First-principles data

At the r2SCAN meta-GGA level, Cd3Hg2STe4 (space group R3m) shows a unit cell dimension a of 4.550 Å and a lattice constant c of 55.67 Å.
At the DFT (PBEsol) level, O(N) (next to 3 Hf and 3 V) in rhombohedral Hf2TiVN4 (space group #166) (25% O doping) shows a unit cell dimension a of 3.093 Å, a lattice constant c of 30.02 Å, an average distance from the impurity site to the 6 nearest atoms of 2.270 Å and a per-atom volume change ΔV/V0 of 1.728 %.
According to r2SCAN meta-GGA, Nb substituting for Sc in ScZrRh2 (space group P4/mmm) (1 in 8) has a unit cell dimension a of 4.491 Å, a lattice constant c of 3.386 Å, an average distance from the impurity site to the 8 nearest atoms of 2.859 Å and a per-atom volume change ΔV/V0 of -0.513 %.
At the r2SCAN meta-GGA level, Sr substituting for Ti in α-Ti (space group P63/mmc) (3.12% Sr) shows a unit cell dimension a of 2.966 Å, a lattice constant c of 4.670 Å, an average distance from the impurity site to the 12 nearest atoms of 3.061 Å and a per-atom volume change ΔV/V0 of 2.751 %.